- organosilicate glass (SiCOH) with one methyl group to three Si (modelled as Si30C10O55H30), one He atom: PBE0-D3(BJ) on r2SCAN+rVV10 geometries (remark: not checked against measurements; the glass is a bond-switching model) energy of solution at the energetically preferred site (w.r.t. the free gas, negative means bound, median of 5 model cells) -0.05 eV
- (10-14) NiCl2, reaction Ni* + 2 Cl* + SMe2(g) → Ni vacancy + NiCl2(SMe2)(g) at a top Ni atom (originally bonded to 5 Cl), 1.44 nm² cell: rev-vdW-DF2//r2SCAN+rVV10 (remark: not checked against measurements) total reaction energy per atom removed 1.68 eV
- indium gallium zinc oxide (space group R3m, #160), vacancy on the O sublattice, ordered model, (1 Ga + 3 In)-coordinated O site, neutral, averaged over directions: PBEsol (partly with r2SCAN force constants) + T-matrix and Boltzmann transport (remark: the same calculation in r2SCAN missed its lab check; the real, disordered material conducts heat much less well; a lower structure may have been missed; this charge state may not be the stable one) critical defect concentration for a 10% drop in κL at room temperature 1.3e+19 cm⁻³, critical defect concentration for a 50% drop in κL at room temperature 3.8e+20 cm⁻³
- gaseous NiF(acac), name: (acetylacetonato)fluoronickel: ωB97X-D3(BJ) nickel–fluorine distance 1.761 Å, centre-to-ligand Ni–O distance 1.892 Å, angle between the Ni–F and Ni–O bonds 129 deg, angle subtended at Ni by two O atoms 96 deg
- gaseous GeFBr2, name: dibromofluorogermyl radical: ωB97X-D3(BJ) vibrational wavenumber in the harmonic approximation (mode 1 out of 6, lowest first) 88 cm⁻¹, vibrational wavenumber in the harmonic approximation (mode 2 out of 6, lowest first) 164 cm⁻¹, vibrational wavenumber in the harmonic approximation (mode 3 out of 6, lowest first) 174 cm⁻¹, vibrational wavenumber in the harmonic approximation (mode 4 out of 6, lowest first) 291 cm⁻¹, vibrational wavenumber in the harmonic approximation (mode 5 out of 6, lowest first) 342 cm⁻¹, vibrational wavenumber in the harmonic approximation (mode 6 out of 6, lowest first) 701 cm⁻¹
- amorphous hydrogenated silicon carbonitride (a-SiCN:H) containing 39 at.% hydrogen (Si36N22C28H54 model), one NO molecule: PBE0-D3(BJ) on r2SCAN+rVV10 geometries (remark: not checked against measurements; the glass is a bond-switching model; the search can miss sites where the gas takes an electron or reacts; in some cells the barrier is only a lower bound for its path, or the top is approximate, as no saddle converged) median activation energy of permeability for 5 model cells (peak of the lowest-barrier path across the glass, gas-phase reference) 0.26 eV, migration barrier from the lowest-energy site to the highest saddle point on the most favorable path through the glass, median across 5 simulation cells 0.45 eV
- aqueous conversion of [MoO(OH)3(H2O)] (distorted trigonal bipyramidal, doublet) to [MoO(OH)3(H2O)2] (octahedral, doublet), balanced by liquid water: r2SCAN-D4/SMD//B3LYP-D4 with no outer waters (remark: not checked against measurements) change in standard Gibbs free energy at 25 °C 11.6 kJ/mol
- the gas-phase dissociation IrCl(CO) → Ir(CO) + Cl: r2SCAN-D4//ωB97X-D3(BJ) (remark: not checked against measurements) bond dissociation energy (BDE) at 0 K 3.52 eV